DFT results

MoBaF<sub>6</sub> (space group R-3)
functional: PBEsol+SOC
largest single-site spin moment (m<sub>max</sub>): 1.670 μ_B
maximum on-site orbital magnetic moment (absolute value): 0.327 μ_B

Pt<sub>8</sub>Rh (space group I4/mmm)
functional: SCAN+rVV10
density of states within about 0.2 eV of the Fermi energy: 1.739 states/eV per atom

SnAg<sub>2</sub>CaSSe<sub>3</sub> (space group P1)
functional: HSE06 hybrid DFT
calculated min. direct gap: 1.286 eV

Au<sub>5</sub>PtRhFe (space group Pmm2)
functional: DFT (PBEsol)
mean atomic volume: 15.8 A^3/atom

La2FeTe (space group R-3m)
functional: PBEsol+SOC
net spin moment: 0.32 μB/atom

AgCo (space group P3m1), lattice fixed to that of CoCu
functional: TM
net spin moment: 0.79 μB/atom

SnAg<sub>2</sub>Ni<sub>5</sub> (space group I4/mmm)
functional: SevenNet-0 (machine-learned potential)
mean atomic volume: 13.6 A^3/atom

Cd6S5Se (space group R3m), at 2 GPa
functional: BLYP+D3(BJ)
calculated min. direct gap: 0.931 eV

orpiment (As<sub>2</sub>S<sub>3</sub>) (space group P2<sub>1</sub>/c), under uniaxial strain of -1.2% in the [001] direction
functional: GW (G0W0 from HSE06)
calculated energy gap: 2.98 eV
observed: unstrained As2S3 (monoclinic, P21/c): band gap 2.5 eV

IrSr<sub>2</sub>Ge (space group R3m)
functional: r2SCAN meta-GGA
density of states within about 0.2 eV of the Fermi energy: 0.808 states/eV per atom
shear modulus (VRH average): 9.98 GPa
polycrystalline Young's modulus (Hill): 26.83 GPa
c<sub>11</sub>: 78.44 GPa
c<sub>12</sub>: 39.52 GPa
c<sub>13</sub>: 6.58 GPa

VCsN<sub>2</sub> (space group Fd-3m)
functional: r2SCAN meta-GGA
remark: doubtful
orientationally averaged effective hole mass (harmonic average): 0.288 m_e

C<sub>6</sub>H<sub>28</sub>N<sub>6</sub>S<sub>6</sub>Ge<sub>2</sub> (space group P-1)
functional: r2SCAN meta-GGA
ΔE<sub>f</sub>: -0.30 eV/atom

GaZn<sub>2</sub>La<sub>4</sub> (space group R-3m)
functional: SG4
mean atomic volume: 27.3 A^3/atom

CoCr<sub>3</sub> (space group Pm-3n)
functional: DFT (PBEsol)
net spin moment: 0.34 μB/atom

Sn<sub>3</sub>GeSi<sub>2</sub> (space group C222)
functional: HSE06 hybrid DFT
mean atomic volume: 27.6 A^3/atom

NaReF6 (space group R-3m)
functional: r2SCAN meta-GGA
net spin moment: 0.25 μB/atom